Within r2SCAN+rVV10 + transition-state theory with a kT/h prefactor, a regular Si-Si bond near the SiO2/strained-Si0.75Ge0.25(001) interface (lattice-matched in plane to Si) (1.6 Å into the Si0.75Ge0.25 from interface 1, total charge 0, reaction: Si-Si + H2 → Si-H + H-Si) (remark: one path at one site in one model; not checked against measurements) is found to have a log10(k_rev/s⁻¹) with zero-point energy correction at 125 °C of -5.3 and a log10(k_rev/s⁻¹) with zero-point energy correction at 400 °C of 2.4.